vanadium trialuminide [#139], interstitial C atom, D0_22 structure | PBEsol + defect scattering theory (remark: not checked against measurements; only the initial slope, as a whole at.% may add far less; may not be converged with the cell's size) | residual resistivity in the dilute limit (averaged over directions): 76.8 μΩ cm per at.%
amorphous In-Ga-Zn oxide (In:Ga:Zn = 3:1:1), O atom (of a hydroxyl; neighbours In at 2.24 Å (which has 5 O), In at 2.33 Å (6 O), In at 2.37 Å (6 O), Zn at 2.49 Å (5 O); H at 0.972 Å; 0.97 Å from the defect) at interstitial H (charge +1; as a hydroxyl; nearest metals Zn at 2.5 Å, In at 2.7 Å, Zn at 2.7 Å, In at 2.8 Å and Zn at 2.8 Å) | HSE06 ΔSCF on r2SCAN geometries (remark: a learned potential made the glass; without the cell's charged background, about 0.2 eV higher per unit of positive charge) | core-level O 1s binding-energy shift (relative to its element's mean in the defect-free film): 1.13 eV
nickel monoaluminide [#221], vacancy-mediated Ni self-diffusion jump, jump distance 2.86 Å, fractional displacement (1, 0, 0) | LAK + a wind-force scattering model (remark: the same calculation in r2SCAN missed its lab check; its sign is often wrong in transition metals) | electron-wind coefficient K, the wind's effective charge times the resistivity (negative if pushed along the electron flow) (current along the jump): -153 μΩ cm
unsupported 8-cation-layer HfO2 (110) slab cleaved from the monoclinic P21/c phase, 3 H2O adsorbed on each surface per 38 Å² cell | r2SCAN+rVV10 (remark: not checked against measurements) | change from the bulk in the spacing between cation layers 1 and 2 (counted from the surface, mean of both faces): 3.3 % | change from the bulk in the spacing between cation layers 2 and 3 (counted from the surface, mean of both faces): -1.9 % | change from the bulk in the spacing between cation layers 3 and 4 (counted from the surface, mean of both faces): 2.0 % | change from the bulk in the spacing between cation layers 4 and 5 (counted from the surface, mean of both faces): -0.9 %
beta-silicon nitride, interstitial Ti atom, charge +2, spin 1, about S6 symmetry, nucleus: Ti with 6 N at 2.39 Å, part of the defect and with the most spin | DD-PBE0 on HSE06 geometries (remark: transition-metal guests' couplings missed their lab check; the orbital term is left out, and may be large) | axial ⁴⁷Ti hyperfine coupling b (A∥ = a + 2b): -0.30 MHz
GaN(0001) with a full mixed monolayer on the first-layer Ga atoms (75% NH2, 25% NH3), band of the symmetric N-H stretch of weakly hydrogen-bonded NH2 bonded to Ga (6 modes per cell), simulation cell of 1.0 nm² | DFT-PBEsol (remark: not checked against measurements; the slab has an unscreened polarization field; rough, from few k-points) | infrared intensity (per cell, summed over both in-plane directions): 190 km/mol
reaction Ru(dmpd)* + O* → Ru(CH3C(CH)CHC(CH2)CH3)* + OH* on Ru(0001), dmpd: 2,4-dimethylpentadienyl | optB88-vdW//rev-vdW-DF2 (remark: this method puts whole depositions too far uphill) | reaction energy (each species adsorbed separately): 0.40 eV
WO2Cl/t-WSi2(112) (Si-terminated) | RPBE//rev-vdW-DF2 (remark: the same calculation in rev-vdW-DF2 missed its lab check) | adsorption energy (negative if bound): -3.55 eV | formation energy (against W(s), HCl(g), H2O(g) and H2(g)): -2.23 eV
gaseous Zr(SiH3)4⁻, doublet, anion of: tetrakis(silyl)zirconium | ωB97X-D3(BJ) | Hirshfeld charge on the Zr atom: 0.27 e | Hirshfeld charge on each silyl ligand: -0.32 e | Hirshfeld spin population on the Zr atom: 0.79 | Hirshfeld spin population on each silyl ligand: 0.05
wurtzite Al0.67Sc0.33N with 16.7% La on the cation sublattice, ε = +3% (biaxial), (0001) film, Al24Sc16La8N48 SQS supercell, collective wurtzite-to-wurtzite inversion via the layered-hexagonal geometry | DFT (LDA) (remark: not checked against measurements) | switching barrier: 109.1 meV per formula unit | energy of the reversed state relative to the start, with the dopants left in place: 9.5 meV per formula unit | spontaneous polarization (half the charge switched along c): 74.0 μC/cm²
decomposition of surface-bound CF3CHO to surface-bound CF3CO and hydrogen adatom on Rh(111) | r2SCAN+rVV10//rev-vdW-DF2 (remark: not checked against measurements; the slab's lower magnetic state isn't used) | reaction energy (each species adsorbed separately): -0.49 eV
osmium–bismuth neutral-atom pair in isolation, CM-frame energies, classical scattering off the repulsive wall of the lowest electronic state found | scalar-relativistic LDA (remark: not checked against measurements) | momentum-transfer cross section (at 100 eV): 6.00 Å² | momentum-transfer cross section (at 300 eV): 4.01 Å² | momentum-transfer cross section (at 1000 eV): 2.37 Å² | momentum-transfer cross section (at 3000 eV): 1.37 Å²
polar orthorhombic (Pca21) Hf0.5Zr0.5O2 with Ga on 6.25% of the cation sites and compensating vacancies on 1.56% of the O sites, (111) film at +1% biaxial strain, one quasi-random Hf15Zr15Ga2O63 cell, uniform polarization reversal with oxygen crossing the cation planes, through Pbcm | r2SCAN+rVV10 (remark: this method missed its lab check; real films switch at far lower fields) | intrinsic coercive field from the path's steepest slope (forward): 15.9 MV/cm | intrinsic coercive field from the path's steepest slope (backward): 16.1 MV/cm
a-Al2O3 slab with 7.2 surface OH per nm², reaction Mo(CO)6 → Mo(CO)5* + CO at a full inhibitor layer of isopropanol (bound by iPrOH + OH* → C3H7O* + H2O; 3.6 per nm²), supercell area of 1.11 nm² | HSE06-D3(BJ)//r2SCAN+rVV10 (remark: not checked against measurements; a surface atom is drawn up, over an unknown barrier; from a constrained structure, not a true saddle; one patch of a glass that a learned potential made; the slab has a lower form) | transition-state energy (relative to the separated reactants): 4.20 eV | activation barrier (from the adsorbed state): 4.68 eV
the reaction Zn(C2H5)2F* → Zn(C2H5)2* + F* on Mo(110) | r2SCAN+rVV10//rev-vdW-DF2 (remark: the same calculation in rev-vdW-DF2 missed its lab check; a bond is so stretched that an adsorbate may be little more than its pieces; the path may not begin at the reactant's pose; no saddle was found on the path) | energy of the proposed path's top above the adsorbed reactant: 0.00 eV
α-cristobalite SiO2(101) with 4.9 single silanols per nm², Hf atom (in C6H15HfN2; bonded to 2 N and C, and to 2 O of the surface) of the adsorbed product of the step O-Hf(NEtMe)3* → O-Hf(NEtMe)(NMeCHMe)* + HNEtMe (earlier: Hf(NEtMe)4 binds at O-H and loses NEtMe as HNEtMe), coverage 0.61 per nm² | r2SCAN+rVV10 (remark: the product may have lower forms) | shortest bond length Hf-N: 1.94 Å | longest bond length Hf-N: 2.12 Å | bond length Hf-C: 2.19 Å | shortest bond length Hf-O (to the surface): 2.00 Å | longest bond length Hf-O (to the surface): 2.26 Å | height above the adsorbate-free surface's top heavy atom: 1.1 Å
niobium osmium telluride NbOsTe4 [#31], relaxed using the r2SCAN functional, a the shortest axis and c the longest | LAK + Boltzmann transport with a constant mean free path (remark: the same calculation in r2SCAN missed its lab check; without dispersion, so weakly bound layers or chains may lie too far apart; so anisotropic that a polycrystal's value can lie far from the mean) | apparent carrier density from the size of the mean Hall coefficient at 295 K: 0.281 ×10²² cm⁻³ | Hall mobility at 295 K per nm of mean free path: 3.78 cm²/(V s)
ferroelectric LiTaO3 [R3c], Sn on Li's site | DFT-HSE06 (remark: this charge state isn't settled) | distance from the Sn atom to its nearest neighbour, O (charge +3): 2.01 Å | displacement of the Sn atom from the lattice site (charge +3): 0.08 Å | distance from the Sn atom to its nearest neighbour, O (charge +1): 2.26 Å | displacement of the Sn atom from the lattice site (charge +1): 0.31 Å
titanium disilicide [#70], Ga diffusion via vacancies, Si-site substitutional–vacancy pair, vacancy also on the Si site, a shortest and c longest axis | optB86b-vdW on r2SCAN geometries (remark: not checked against measurements) | solute-vacancy binding energy (positive if they attract): 0.11 eV
amorphous In-Ga-Zn oxide (In:Ga:Zn = 3:1:2), O atom (bonded to 3 In; 2.78 Å from the defect) at an O vacancy (charge 0; the missing O was bonded to 2 In and 1 Ga; nearest metals In at 1.7 Å, In at 1.9 Å, Ga at 2.3 Å, In at 3.3 Å and In at 3.7 Å) | HSE06 on r2SCAN geometries (remark: such values missed their lab check; a learned potential made the glass; it may ionize in a larger cell) | quadrupole coupling C_Q of ¹⁷O: 5.05 MHz
RuAl (CsCl prototype), Σ5 (210)[001] symmetric tilt GB, Ru on Al site, areal concentration: one antisite defect in every 1.19 nm² | DFT-r2SCAN (remark: not checked against measurements) | segregation energy from a substitutional site in bulk RuAl (negative if bound) (most stable site): -0.53 eV
reaction IrO(OH)2(g) + e⁻ → Ir(OH)2⁺(g) + O(g) + 2e⁻ | CCSD(T)//ωB97X-D3(BJ) (remark: not checked against measurements; includes a large, rough spin-orbit shift) | thermochemical threshold energy at 0 K: 13.26 eV
polar Pca2₁ phase of HfO2 with 12.5 cat.% Y and compensating vacancies on 3.12% of O sites, (111) film, ε_xx = ε_yy = 0%, single SQS cell (Hf28Y4O62) | r2SCAN+rVV10 | mean Bader charge of Y: 2.25 e | mean Bader charge of Hf: 2.72 e | mean Bader charge of O: -1.37 e
HBr/Ge(100) at a coverage of 0.8 HBr per nm², starting from the clean p(2×2) buckled-dimer surface, cell area 1.28 nm² | r2SCAN+rVV10 | mean Bader charge (added H bonded to 1 Ge): -0.29 e | mean H-Ge bond length (added H bonded to 1 Ge): 1.535 Å
Ga,F-codoped polar orthorhombic ZrO2 (Pca2₁) with Ga on 6.25% of cation sites and F on 3.12% of anion sites, zero external stress, random alloy modelled by one Zr30Ga2O62F2 SQS | DFT (LDA) (remark: not checked against measurements) | Hill bulk modulus: 212 GPa | Hill shear modulus: 99 GPa
c-silicon, Zn–vacancy defect pair (Zn_{Si}–Vac_{Si}), charge -1, spin 1/2, about Cs symmetry, nucleus: Si with 3 Si at 2.36 to 2.40 Å and 1 Zn at 2.72 Å, 4.13 Å from the atom with the most spin, mean of 2 alike | DD-PBE0 on HSE06 geometries | net spin on the atom (in its Voronoi cell): 0.043 electrons
amorphous mixed oxide of indium, gallium and zinc in the atomic proportions 1:3:6, O atom (bonded to 1 In, 1 Ga and 2 Zn; 3.09 Å from the defect) at an O vacancy (charge 0; the missing O was bonded to 1 Ga and 3 Zn; nearest metals Zn at 1.5 Å, Zn at 1.6 Å, Zn at 1.9 Å, Ga at 2.6 Å and Zn at 3.1 Å) | HSE06 on r2SCAN geometries (remark: such values missed their lab check; a learned potential made the glass; includes a lasting rearrangement of the glass) | quadrupole coupling C_Q of ¹⁷O: -1.84 MHz
rutile germanium dioxide, Ge-site Cu, charge -1, spin 1, about D2h symmetry, nucleus: O with 2 Ge at 1.84 Å and 1 Cu at 1.96 Å, 1.96 Å from the atom with the most spin, mean of 2 alike | DD-PBE0 on HSE06 geometries | isotropic ¹⁷O hyperfine coupling a: -42.7 MHz | axial ¹⁷O hyperfine coupling b (A∥ = a + 2b): -10.0 MHz | quadrupole coupling eQVzz/h of ¹⁷O: 8.39 MHz | net spin on the atom (in its Voronoi cell): 0.109 electrons
O vacancy close to the Si(110)/SiO2 interface, 0.9 Å deep in the a-SiO2 layer measured from interface 2, bonded to 2 Si | DFT-HSE06 (remark: one site in one model) | net spin moment (charge state 0): 0.00 μB | shortest distance across the vacancy, Si-Si (charge state 0): 2.54 Å
Σ15 (5-12)[11-2] symmetric tilt grain boundary in fcc Ag | DFT-PBEsol (remark: not checked against measurements) | work of separation: 1.79 J/m²
(2×2) phase of fcc-site O on Ir(111) at 1/4 ML coverage, C atom (bonded to H and 2 C, and to Ir of the surface; C-C 1.42 to 1.51 Å, C-surface Ir 2.17 Å; one of 3 alike) of intact adsorbed benzene, adsorbed at a surface density of 0.98 × 10¹⁴ per cm² | r2SCAN+rVV10 (remark: a bond of the surface opens) | bond length C-H: 1.09 Å | height above the adsorbate-free surface's top heavy atom: 1.0 Å
amorphous WO3 slab with a surface OH density of 4.1 per nm², modeling the native oxide on tungsten, reaction O-H* + Ru(EtCp)2 → O-Ru(EtCp)* + EtCpH (Ru(EtCp)2 = bis(ethylcyclopentadienyl)ruthenium) at a full inhibitor layer of bis(dimethylamino)dimethylsilane (bound by SiMe2(NMe2)2 + 2 H* → SiC4H13N* + C2H7N; 2.0 per nm²), less one molecule per cell,, A = 1.46 nm², P = 10 Pa | transition-state theory on HSE06-D3(BJ)//r2SCAN+rVV10 (remark: not checked against measurements; from a constrained structure, not a true saddle; one patch of a glass that a learned potential made; with estimated vibrations) | log10 of the net rate per site in s⁻¹, ignoring competing reactions (150 °C): -12.9 | log10 of the net rate per site in s⁻¹, ignoring competing reactions (250 °C): -10.6 | log10 of the net rate per site in s⁻¹, ignoring competing reactions (350 °C): -9.1